Calculated properties

When Ni(cyclo-CCHCHCHCH)(NO)* → Ni(NO)* + cyclo-CCHCHCHCH* on Ni(111) is calculated with harmonic transition-state theory on rev-vdW-DF2 (remark: this method missed its lab check on barriers; a ligand is bound by another atom than usual; an adsorbate's ring lies on the surface, and has nearly left its metal; close to its periodic image, so may depend on the cell's size), the log10(k_1/s⁻¹), forward step, T = 200 °C is -0.2, the log10(k_1/s⁻¹), forward step, T = 300 °C is 2.1 and the log10(k_1/s⁻¹), forward step, T = 400 °C is 3.7. When the reaction Te(C2H5)2(g) → TeC2H5* + C2H5* (dissociative adsorption; TeC2H5 goes to the Sb atom and C2H5 to the Ga atom) at two bonded surface atoms (bare Ga and bare Sb) on clean (110) surface of GaSb (in-plane supercell area 1.58 nm²) is calculated with RPBE//r²SCAN+rVV10 (remark: not checked against measurements), the E_ads before reaction (negative = bound) is -0.30 eV, the reaction energy with the separated reactants as the zero of energy, to the product is 0.56 eV and the energy of the product at the best site found, relative to the separated reactants is -0.27 eV. We ran HSE06 ΔSCF on r²SCAN+rVV10 geometries on a surface O atom (bonded to 3 Zn, and to Al of the adsorbate; 0.1 Å above the adsorbate-free surface's top heavy atom; O-Zn 2.00 to 2.12 Å, O-adsorbate Al 1.81 Å) beside the adsorbed product of the step AlMe2(OiPr) → AlMe(OiPr)* + Me* on ZnO(10-10) (wurtzite, clean surface) (at a coverage of 0.75/nm²) (remark: its lab check passed, but had no case like this; the product may have lower forms) and found that its BE(O 1s) relative to E_vac of the surface prior to adsorption (single-line experimental calibration) is 535.53 eV and its O 1s CLS relative to the substrate component is 0.16 eV. We ran r²SCAN on C on As's site next to Te on As's site in CuAu-I ordered InGaAs2 (P-4m2) (In and Ga in alternate (001) planes (the real alloy is mostly random), charge 0, atom: C with 2 Ga at 2.00 to 2.03 Å and 2 In at 2.26 Å, part of the defect) and found that its ground-state q_Bader(C) is -1.20 e. When an In atom (bonded to 6 O; 3.64 Å from the defect) at an O vacancy holding two H (charge +2; as one H on metal and a hydroxyl; the missing O was bonded to 2 In and 1 Zn; nearest metals Zn at 1.9 Å, In at 2.3 Å, In at 2.5 Å, Zn at 2.7 Å and In at 3.4 Å) in amorphous In-Zn-O with In:Zn = 5:1 is calculated with LAK on r²SCAN geometries (remark: such values missed their lab check, which had only other elements; a learned potential made the glass), the ¹¹⁵In nuclear quadrupole coupling constant (C_Q) is 166 MHz. We ran HSE on the Ga_Zr-F_O complex in m-O2Zr (lowest-energy configuration for each charge state) (remark: it may have changed its form; not checked against measurements) and found that its defect level E(0/-2) − E_v, (001) biaxial strain of -2% is 5.302 eV. We ran PW6B95-D3(BJ)//ωB97X-D3(BJ) on the gas-phase reaction Hf(CH3O)(MeCp)2(CH3) + cyclo[CH2SiH2CH2SiH2] → Hf(CH2SiH2CH2SiH2OCH3)(MeCp)2(CH3) (second reactant: a molecular model of a carbosilane ring of two Si; surface modeled: a low-k organosilicate) (remark: not checked against measurements; part of the path wasn't followed, so the barrier may be higher) and found that its 298 K enthalpy of the transition structure on the singlet PES relative to infinitely separated reactants is 55.7 kJ mol⁻¹. When an O atom (bonded to 1 Ga and 2 Zn at 1.82 to 1.93 Å) in a-In–Ga–Zn–O with cation ratio In:Ga:Zn = 1:3:6 (no defects, quench #7) is calculated with r²SCAN (remark: such values missed their lab check; a learned potential made the glass), the ¹⁷O C_Q is 5.07 MHz and the electric field gradient asymmetry parameter is 0.51. We ran RPBE//r²SCAN+rVV10 on the reaction O-H* + InEt2(hmds) → O-InEt2* + SiMe3(NHSiMe3) (first ligand exchange; hmds = bis(trimethylsilyl)amido) on hydroxylated bixbyite In2O3(111) with 3.4 bridging OH/nm² (in-plane supercell area 1.78 nm²) (remark: not checked against measurements) and found that its E_ads before reaction (negative = bound) is 0.35 eV, its reaction energy from separated reactants to separated products is -0.07 eV, its overall reaction energy at the best site found, separated reactants to separated products is -0.80 eV, its reaction energy excluding product desorption (separated reactants to adsorbed products) is 0.23 eV and its desorption energy of the gaseous product is -0.30 eV. We ran r²SCAN-D4//ωB97X-D3(BJ) on the addition MoOCl3(g) + HI(g) → Mo(OH)Cl3I(g) (remark: not checked against measurements) and found that its ΔH‡ (298 K, doublet path, vs. separated reactants) is 31.7 kJ mol⁻¹. We ran LAK on r²SCAN geometries on an In atom (bonded to 6 O; 3.89 Å from the defect) at interstitial H (charge -1; as H on metal; nearest metals Zn at 1.6 Å, Zn at 1.8 Å, In at 2.6 Å, Ga at 3.1 Å and Ga at 3.4 Å) in amorphous In-Ga-Zn oxide (In:Ga:Zn = 2:3:1) (remark: such values missed their lab check, which had only other elements; a learned potential made the glass; usually not the lowest form at this charge; includes a lasting rearrangement of the glass) and found that its ¹¹⁵In nuclear quadrupole coupling constant (C_Q) is -90 MHz. We ran ωB97M-V/C-PCM//B3LYP-D4 on H3O⁺-promoted hydrolysis of the Si–F bond of Si(OH)3-F in aqueous acid (extra explicit waters: 2, etchant: 1 M, mechanism: associative) (remark: this method missed its lab check; the change with temperature is unreliable; probably too high, as the hydronium must stay beside the bond) and found that its log10 of the per-bond transition state theory rate in s⁻¹ at 80 °C in 1 M etchant is -1.5 and its log10 of the per-bond transition state theory rate in s⁻¹ at 160 °C in 1 M etchant is -0.3.